Calculations on monoclinic AuAlS2 (P2/c) with r²SCAN+D4 yield an energy of formation of -0.87 eV/atom.
With HISS, we obtain for an atomically thin sheet of CrSeBr a theoretical widest gap near the Fermi level of 1.773 eV, a theoretical gap between filled and empty levels of 1.773 eV and a largest spin moment on one atom of 3.110 μB.
Calculations on Zr8C3N2 (C2/m) with GGA-PBEsol (remark: without LO-TO splitting) yield a top optical phonon of 618 cm-1.
With PET-MAD-S 1.6 (machine-learned potential), we obtain for a (0 0 1)-oriented surface of monoclinic Ca8Mg2Rh (C2/m) (6.7 Å film) a surface energy of 0.52 J/m2.
With r²SCAN+SOC, we obtain for a (1 1 0)-oriented surface of tetragonal Mg4Rh5Zn (P4/mmm) (4.3 Å film) a work function of 4.01 eV.
With r²SCAN+SOC, we obtain for a neutral Rh-on-La antisite in CaLaRh2 (P4/mmm) (32-atom cell, from the pure elements) a defect formation energy of 2.87 eV.
Calculations on Se_Ge^{0} (site 6 of 6) in triclinic Ge6SSe4Te (P1) (24-atom cell, from the pure elements) with vdW-DF2 (remark: doubtful: it includes the strain energy of another functional's geometry) yield a defect formation energy of 1.95 eV.
With LDA, we obtain for N_i^{0} in hexagonal Sc2SnN (P6_3/mmc) (32-atom cell) a density of states within about 0.4 eV of the Fermi level of 0.355 states/eV per atom.